Crystal & Case & Method & Remark & Principal ²⁷Al hyperfine value (smallest in size) [MHz] & Principal ²⁷Al hyperfine value (middle in size) [MHz] & Principal ²⁷Al hyperfine value (largest in size) [MHz] \\
\hline
w-aluminum nitride & Ca_Al-Y_Al pair, charge +1, spin 1, about Cs symmetry, nucleus: Al with 4 N at 1.86 to 1.90 Å, 1.9 Å from the atom with the most spin, mean of 2 alike & HSE & the isotropic part lacks core polarization & -12.7 & -13.9 & -14.2 \\